DFT results

Calculations on B2H6 adsorbed on dried amorphous SiO$_2$ with 1.4 × 10¹⁴ free OH/cm² and strained, exposed surface Si (simulation cell cross-section 1.45 nm²) with transition-state theory on r²SCAN+rVV10 (remark: not checked against measurements; one patch of a glass that a learned potential made; the slab has a lower form) yield an Arrhenius activation energy of molecular desorption at 250 °C of 0.28 eV, a log10 of the attempt frequency for molecular desorption in s⁻¹ at 250 °C of 14.3, a log10[k$_{des}$,mol (s⁻¹)] at 150 °C of 11.0, a log10[k$_{des}$,mol (s⁻¹)] at 250 °C of 11.7, a log10[k$_{des}$,mol (s⁻¹)] at 350 °C of 12.1 and a log10[k$_{des}$,mol (s⁻¹)] at 450 °C of 12.4. With transition-state theory on optB88-vdW//r²SCAN+rVV10, we obtain for MoO2Cl2 adsorbed on a full inhibitor layer of benzotriazole (bound by benzotriazole + NH2* → C6H4N3* + NH3; 3.4 per nm²), less one molecule per cell, on non-crystalline Si$_3$N$_4$ with 4.3 surface NH$_2$ and 4.3 surface NH per square nanometer (simulation cell cross-section 1.16 nm²) (remark: not checked against measurements; one patch of a glass that a learned potential made; the slab has a lower form; with estimated vibrations) an Arrhenius activation energy of molecular desorption at 400 °C of 1.13 eV, a log10[k$_{des}$,mol (s⁻¹)] at 250 °C of 6.3, a log10[k$_{des}$,mol (s⁻¹)] at 400 °C of 8.8 and a log10[k$_{des}$,mol (s⁻¹)] at 550 °C of 10.3. With transition-state theory on optB88-vdW//r²SCAN+rVV10, we obtain for tricarbonyl(trimethylenemethane)ruthenium adsorbed on a full inhibitor layer of (dimethylamino)trimethylsilane (bound by SiMe3(NMe2) + H* → SiC3H9* + C2H7N; 2.7 per nm²) on amorphous Al2O3 with 7.2 OH per nm² (1.11 nm² cell) (remark: not checked against measurements; one patch of a glass that a learned potential made; the slab has a lower form; with estimated vibrations) an Arrhenius activation energy of molecular desorption at 250 °C of 0.75 eV, a log10[k$_{des}$,mol (s⁻¹)] at 150 °C of 8.6, a log10[k$_{des}$,mol (s⁻¹)] at 250 °C of 10.3 and a log10[k$_{des}$,mol (s⁻¹)] at 350 °C of 11.5. With transition-state theory on optB88-vdW//r²SCAN+rVV10, we obtain for tricarbonyl(trimethylenemethane)ruthenium adsorbed on a full inhibitor layer of butylamine (bound by BuNH2 → C4H10N* + ½ H2; 2.5 per nm²), less one molecule per cell, on bare Ru(0001) surface (simulation cell cross-section 1.57 nm²) (remark: not checked against measurements; with estimated vibrations) an Arrhenius activation energy of molecular desorption at 250 °C of 3.27 eV, a log10[k$_{des}$,mol (s⁻¹)] at 150 °C of -20.8, a log10[k$_{des}$,mol (s⁻¹)] at 250 °C of -13.3 and a log10[k$_{des}$,mol (s⁻¹)] at 350 °C of -8.3. Calculations on isopropoxodimethylaluminium adsorbed on a full inhibitor layer of acetylacetone (enol) (bound by Hacac → C5H7O2* + ½ H2; 2.7 per nm²) on bare W(110) surface (simulation cell cross-section 1.48 nm²) with transition-state theory on r²SCAN+rVV10 (remark: not checked against measurements; with estimated vibrations) yield an Arrhenius activation energy of molecular desorption at 250 °C of 0.48 eV, a log10 of the attempt frequency for molecular desorption in s⁻¹ at 250 °C of 17.6, a log10[k$_{des}$,mol (s⁻¹)] at 150 °C of 11.8 and a log10[k$_{des}$,mol (s⁻¹)] at 250 °C of 12.9.